Calculated properties

B3LYP run on monoclinic AuKCsP [P2_1/m, no. 11], at 2 GPa finished: calculated minimum vertical band gap = 1.822 eV
r²SCAN run on orthorhombic MoTi3Si2 [Cmmm, no. 65] finished: electron-phonon resistivity at 300 K = 55.9 micro-ohm cm